First-principles data

At the r2SCAN meta-GGA level, BaGa2GeO6 in C2/c shows a cell volume per atom of 15.3 Å^3/atom.
At the r2SCAN+rVV10 level, YbSnI4 in P2/m shows a cell volume per atom of 40.0 Å^3/atom.
According to r2SCAN+rVV10, Ba2AuSb3 in Fmmm has a cell volume per atom of 33.8 Å^3/atom.
At the r2SCAN meta-GGA level, La4FeZn3 in P4/mmm shows a cell volume per atom of 26.1 Å^3/atom.
At the r2SCAN meta-GGA level, Sr4Ca3Sn3N2 in Cmmm shows a cell volume per atom of 26.9 Å^3/atom.
According to r2SCAN meta-GGA, Sr2In12Ga in P4/nbm has a cell volume per atom of 28.0 Å^3/atom.
According to r2SCAN meta-GGA, SrMgZn2 in Pnma has a cell volume per atom of 24.8 Å^3/atom.
According to r2SCAN meta-GGA, BaAgAuZn2 in Imm2 has a cell volume per atom of 23.0 Å^3/atom.
According to r2SCAN+U+rVV10, Na3Fe2Br8 in C2/m has a cell volume per atom of 29.1 Å^3/atom.
According to r2SCAN meta-GGA, Hf2NiPdSn2 in Pm has a cell volume per atom of 19.9 Å^3/atom.
At the r2SCAN+U+rVV10 level, Cs2CaNiCl6 in R-3m shows a cell volume per atom of 27.9 Å^3/atom.
At the r2SCAN meta-GGA level, Cu10Zn2Sb4S13 in I-42m shows a cell volume per atom of 19.2 Å^3/atom.
According to r2SCAN meta-GGA, Ba3PtAg2 in P2/m has a cell volume per atom of 36.0 Å^3/atom.
According to r2SCAN meta-GGA, Li2AgSbS4 in I-4 has a cell volume per atom of 22.7 Å^3/atom.
According to r2SCAN meta-GGA, Ca2Pt2Ge in Fdd2 has a cell volume per atom of 21.4 Å^3/atom.
At the r2SCAN meta-GGA level, K2UAs2O9 in Pmmn shows a cell volume per atom of 16.8 Å^3/atom.
At the r2SCAN+rVV10 level, Ca3InSb2N in Immm shows a cell volume per atom of 24.5 Å^3/atom.
According to r2SCAN+rVV10, Ce6BiS12 in R-3 has a cell volume per atom of 25.9 Å^3/atom.
At the r2SCAN+U+rVV10 level, KYVCl6 in P-31c shows a cell volume per atom of 28.4 Å^3/atom.
At the r2SCAN+rVV10 level, KLiRuBr6 in P312 shows a cell volume per atom of 30.3 Å^3/atom.
According to r2SCAN meta-GGA, La2Pd4CuSi3 in P-4m2 has a cell volume per atom of 18.4 Å^3/atom.
At the r2SCAN meta-GGA level, MgZrZn6 in Amm2 shows a cell volume per atom of 16.0 Å^3/atom.
At the r2SCAN+rVV10 level, CaLaBi6 in P4/mmm shows a cell volume per atom of 30.5 Å^3/atom.
At the r2SCAN meta-GGA level, Nb2FeB2 in Immm shows a cell volume per atom of 11.3 Å^3/atom.